{"compound": "cubic ZrRuIrAl", "space_group": "F-43m, No. 216", "method": "HSE06", "energy of formation [eV/atom]": -1.14}
{"compound": "tetragonal HfTe", "space_group": "I4_1md, No. 109", "method": "N12-SX", "volume [Å³/atom]": 23.1}
{"compound": "orthorhombic TaNb2CN2", "space_group": "Amm2, No. 38", "method": "AM05", "density of states within about 0.2 eV of the Fermi level [states/eV per atom]": 0.450}
{"compound": "cubic K2NaIrH6", "space_group": "Fm-3m, No. 225", "system": "-0.8% biaxial strain in the (110) plane", "method": "PET-MAD-S 1.6 (machine-learned potential)", "energy relative to the unstrained cell [meV/atom]": 0.353, "mean in-plane stress, positive in tension [GPa]": -0.564}